Calculated properties

| Formula | Space group | System | Method | Result |
|---|---|---|---|---|
| InAlO3 | P63/mmc | - | PBEsol | electron effective mass 0.27 electron masses |
| PtNiCu | P3m1 | - | PBEsol | volume 13 Å³ per atom |
| MnBi$_2$Te$_4$ | - | sheet, two layers, turned 180°, Te over Te | PBE | largest spin moment on one atom 4.277 μB |
| Si$_6$GeCSn$_4$ | Pm | 1 + 1 superlattice | PBEsol | calculated band gap 0.0 eV |
| AlInMnNi | P4/mmm | 2 + 2 superlattice | PET-OMat-S (machine-learned potential) | bulk modulus 108 GPa |
| ordered GaSe$_{0.5}$S$_{0.5}$ | - | sheet | HSE06@PBE | calculated band gap 3.1 eV |
| NiVPt | P4/nmm | 1 + 1 superlattice | MACE-MPA-0 (machine-learned potential) | shear modulus (Hill average) 20.93 GPa; Young's modulus (Hill average) 60.02 GPa; Poisson's ratio (Hill average) 0.434; longitudinal speed of sound in a polycrystal 4.004 km/s; transverse speed of sound in a polycrystal 1.370 km/s; elastic Debye temperature 187.5 K |
| ordered FeSe$_{0.5}$Te$_{0.5}$ | P$\bar{6}$m2 | - | PBE | volume 18 Å³ per atom |